Calculated properties

| Formula | System | Functional | Average bond length for the stretching mode [Å] |
|---|---|---|---|
| hydroxylated α-cristobalite SiO2(101) (single silanols, 4.9 OH/nm²) | band of the Si-O stretch of OH bonded to Si (mixed with the bend of OH bonded to Si; motion of the slab's own bonds; 5 modes per cell) at the reacting site before the step O-H* + Hf(MeCp)2Me(OMe) → O-Hf(MeCp)Me(OMe)* + MeCpH, simulation cell of 1.6 nm² | rev-vdW-DF2 | 1.644 |